- YSc<sub>2</sub>InN<sub>4</sub> (Pmmm): PET-OMat-S (machine-learned potential) enthalpy of formation -1.3 eV/atom
- BiSbO<sub>3</sub> (Pna2<sub>1</sub>): DFT (PBEsol) enthalpy of formation -1.3 eV/atom
- NbNiAs (P-62m): DFT (PBEsol) enthalpy of formation -0.6 eV/atom
- CaHOBr (P6<sub>3</sub>mc): vdW-DF2 enthalpy of formation -2.3 eV/atom
- BeZnCd<sub>4</sub>Se<sub>6</sub> (Cm): r2SCAN+SOC enthalpy of formation -0.8 eV/atom
- Ag<sub>5</sub>Cu (Pmmm): r2SCAN meta-GGA enthalpy of formation 0.1 eV/atom
- BaH<sub>2</sub>CdO<sub>2</sub>Cl<sub>2</sub> (P3m1): r2SCAN meta-GGA enthalpy of formation -1.7 eV/atom
- Na<sub>2</sub>ZrSe<sub>3</sub> (C2/m): PET-OMAD-S (machine-learned potential) enthalpy of formation -1.3 eV/atom
- PbGeSi<sub>6</sub> (Amm2): DFT (PBEsol) enthalpy of formation 0.2 eV/atom
- TiTaAl<sub>2</sub> (Cmmm): rev-vdW-DF2 (remark: doubtful: it includes the strain energy of another functional's geometry) enthalpy of formation -0.3 eV/atom
- Sc3O (R-3c): r2SCAN meta-GGA enthalpy of formation -1.6 eV/atom
- W<sub>2</sub>IrRu (I4/mmm): r2SCAN meta-GGA enthalpy of formation -0.1 eV/atom
- CsRb<sub>3</sub>TeSe (I2<sub>1</sub>2<sub>1</sub>2<sub>1</sub>): r2SCAN meta-GGA enthalpy of formation -1.2 eV/atom
- Ti<sub>6</sub>Nb<sub>2</sub>CN (Fm-3m): PET-OMat-S (machine-learned potential) enthalpy of formation -0.5 eV/atom
- RbAgNa2SeS (Imm2): MACE-MPA-0 (machine-learned potential) enthalpy of formation -0.7 eV/atom
- Na<sub>2</sub>HfAs<sub>2</sub> (P-3m1): TPSS enthalpy of formation -0.6 eV/atom